Computed values

crystal  case  theory  remark  result
thermal ALD of CuAl on Al/Cu-terminated η2-CuAl(001) (axes b < c < a) from [CuCl]3, then AlI3, then H2  doses: 10 Pa for 2 s then 100 Pa for 10 s then 100 Pa for 10 s, with 5 s purges  a mean-field microkinetic model on r2SCAN+rVV10//rev-vdW-DF2 (worse than guessing on published processes)  this model missed its lab check; growth may be false or begin too cold, as the functionals may put it too far downhill; growth from the precursor alone may be false; saturation is unsure, as dense layers rebuild the surface; self-limited growth, off the film's composition  net areal density of Al atoms added per cycle at 100 °C 0.00 atoms/nm²; net areal density of Cu atoms added per cycle at 100 °C 0.96 atoms/nm²; net areal density of Al atoms added per cycle at 200 °C 0.00 atoms/nm²; net areal density of Cu atoms added per cycle at 200 °C 6.3 atoms/nm²; net areal density of Al atoms added per cycle at 300 °C 0.00 atoms/nm²; net areal density of Cu atoms added per cycle at 300 °C 9.2 atoms/nm²
aluminum nitride (AlN)  (Ca_{Al}–Zr_{Al}) defect complex, charge +1, spin 1/2, about C1 symmetry, nucleus: Ca with 5 N at 2.16 to 2.76 Å, part of the defect, 2.19 Å from the atom with the most spin  r2SCAN on HSE06 geometries  the isotropic part lacks core polarization  isotropic hyperfine coupling constant a_iso of ⁴³Ca -10.1 MHz; anisotropic ⁴³Ca hyperfine constant b (A∥ = a + 2b) -9.16 MHz
Al2O3 on InGaZnO4 (both amorphous)  Al atom (bonded to 4 O at 1.69 to 1.82 Å; 2.8 Å from the defect's centre; 4.0 Å into the amorphous Al2O3 from the interface) at an O vacancy with added N (charge +4; spin moment 1 μB; 1.5 Å into the amorphous Al2O3 from the interface) in a stack  r2SCAN ΔSCF on HSE06 geometries  atoms' shifts narrowly missed their lab check; one small model of the interface; the mean of any spin-split line; includes a wider rearrangement of the stack; an unsure alignment; atoms move off their sites; the frozen core made Al's shifts 12% off in test molecules  change in the same atom's Al 2p binding energy on introducing the defect 1.02 eV
a single Ti adatom at a B step (with a triangular microfacet) of Ag(111)  -  r2SCAN+rVV10  the adatom is metastable, as it's lower once it enters or rearranges the surface  nearest-neighbor Ag distance at the step foot 2.74 Å; Bader charge at the foot of the step 1.06 e; absolute value of the Hirshfeld magnetic moment at the step's foot 1.93 μ_B